First-principles data

| Crystal | Symmetry | System | Theory | Remark | Surface energy [J/m2] |
|---|---|---|---|---|---|
| Al3B2As5 | Imm2, No. 44 | (100) surface, t_film = 7.4 Å | r²SCAN | - | 0.79 |
| Hf2CoSn | P21/m | (100) surface, 16.3 Å film | PET-OMat-S (machine-learned potential) | - | 1.14 |
| Zr3O | R-3c | (10-10) surface, 8.1 Å film | HSE | doubtful: it includes the strain energy of another functional's geometry | 1.97 |
| Ca2MgWN4 | Pmn2_1, No. 31 | (010) surface, t_film = 12.8 Å | optB86b-vdW | doubtful: it includes the strain energy of another functional's geometry | 1.07 |
| ordered In0.5Ga0.5Bi | I-42d, No. 122 | (110) surface, t_film = 9.2 Å | DFT-LDA | doubtful: it includes the strain energy of another functional's geometry | 0.46 |
| CaSn2S5 | P-1 | (110) surface, 7.7 Å film | HISS | doubtful: it includes the strain energy of another functional's geometry | 0.23 |
| BaIr2GaSn | P4/nmm, No. 129 | (100) surface, t_film = 8.9 Å | r2SCAN+SOC | doubtful: it includes the strain energy of another functional's geometry | 0.98 |
| Co5InAl4 | P4/mmm | (101) surface, 11.1 Å film | r²SCAN | - | 2.17 |
| TiNi3Zn2 | P-3m1, No. 164 | (10-10) surface, t_film = 3.5 Å | r2SCAN+rVV10 | - | 2.27 |
| NbRu5 | Cmmm, No. 65 | (100) surface, t_film = 3.8 Å | vdW-DF3-opt1 | doubtful: it includes the strain energy of another functional's geometry | 3.13 |
| MgYPt2Si2 | P-3m1, No. 164 | (11-20) surface, t_film = 6.3 Å | HSE | doubtful: it includes the strain energy of another functional's geometry | 1.56 |
| Ti2TaRu3 | Cmmm, No. 65 | (010) surface, t_film = 13.0 Å | WC | doubtful: it includes the strain energy of another functional's geometry | 2.56 |